DFT results

amorphous oxide with a metal composition of In:Ga:Zn = 3:1:2, O atom (bonded to 1 In, 2 Ga and 2 Zn; to 1 In, 2 Ga and 1 Zn without the defect; 3.44 Å from the defect) at an O vacancy with one H 3.3 Å away (charge -1; as H on metal; the missing O was bonded to 3 In and 1 Zn; the metals nearest to the vacant site are In at 1.7 Å, In at 2.1 Å, In at 2.5 Å, In at 2.7 Å and Zn at 3.7 Å) | r2SCAN (remark: such values missed their lab check; a learned potential made the glass; it may ionize in a larger cell; metals trap two of the electrons, and in HSE06 such forms are almost never as stable as charge +1) | quadrupole coupling C_Q of ¹⁷O: 3.22 MHz | field-gradient asymmetry η: 0.41
silicon-assisted abstraction MoBr4* + Si* → MoBr3* + SiBr* on Mo(110) precovered with 10.7 Si per nm², surface cell area 1.12 nm² | harmonic transition-state theory on RPBE//rev-vdW-DF2 (remark: an adsorbed state may be short-lived; may be too fast, as any rise to the separated fragments isn't counted) | log10 of the forward rate constant in s⁻¹ (200 °C, per site at unit coverages): 7.5 | log10 of the forward rate constant in s⁻¹ (300 °C, per site at unit coverages): 8.3 | log10 of the forward rate constant in s⁻¹ (400 °C, per site at unit coverages): 8.9